Calculated properties

compound & system & functional & remark & initial-state contribution to the O 1s binding energy shift from the average over O atoms in the defect-free film [eV] & ΔEB(O 1s, initial state) with respect to the same site in the defect-free cell [eV] \\
\hline
amorphous In-Ga-Zn oxide (In:Ga:Zn = 3:1:2) & O atom (bonded to 3 In and 1 Zn; 2.92 Å from the defect) at an O vacancy holding two H (charge 0; as two H on metals; the missing O was bonded to 4 In; nearest metals In at 2.1 Å, In at 2.2 Å, In at 2.5 Å, In at 2.5 Å and Ga at 3.6 Å) & r2SCAN meta-GGA & not checked against measurements; a learned potential made the glass; with the core hole its sign may differ & 0.44 & 0.35 \\